Calculations on gaseous Ta(NEt)F3 (name: (ethylimido)trifluorotantalum) with ωB97M-V//ωB97X-D3(BJ) (remark: not checked against measurements) yield a vertical ionization potential of 9.90 eV, an adiabatic IP of 9.27 eV, an AEA of 0.64 eV and a vertical photodetachment energy of the anion of 2.04 eV.

Calculations on the removal of one surface atom as AlF3(g) on F-substituted α-Al₂O₃(0001) (initially bare, 10.2 O replaced per nm², 2 F per replaced O) (surface area of 1.37 nm² per cell) with r²SCAN+rVV10 (remark: not checked against measurements; a rebuilt layer, which a real surface needn't reach; an upper bound) yield a removal energy of the most easily removed site found, with surface species providing any ligands of 2.96 eV.